First-principles data

Compound & Symmetry & Theory & Formation energy [eV per atom] \\
\hline
Cs$_2$HgK$_2$Sb$_2$ & R$\bar{3}$m & r²SCAN+rVV10 & -0.55 \\
BrInO & Pmmn & r²SCAN+rVV10 & -1.51 \\